- clean monoclinic HfO2(-111) surface, F atom (bonded to W; one of 4 alike) of intact adsorbed WF6, at a coverage of 0.76/nm²: r2SCAN ΔSCF on r2SCAN+rVV10 geometries (remark: not checked against measurements; at best metastable, as a reacted form is lower) F 1s core-electron binding energy shift (ΔCEBE) relative to F bound to W in an isolated WF6 molecule -3.02 eV, F 1s initial-state shift vs. W-bound F in WF6(g) -1.73 eV, F 1s core-level shift minus its initial-state part, relative to F bonded to W in gas-phase WF6 -1.29 eV
- trimethylsilylated α-cristobalite SiO2(101) (2.4 OSiMe3/nm², 2.4 OH/nm²), F atom (bonded to B; one of 3 alike) of intact adsorbed BF3, at a coverage of 0.61/nm²: PBEsol ΔSCF on r2SCAN+rVV10 geometries (remark: not checked against measurements; one of several forms of this termination) F 1s core-electron binding energy shift (ΔCEBE) relative to F bound to B in an isolated BF3 molecule -3.25 eV